Calculations on Li₂Se(110) deposited on GaSb(110) with r²SCAN+rVV10 yield a W_sep of 0.846 J/m², a shortest interatomic distance across the interface of 2.62 Å and an interface dipole barrier of -1.04 eV.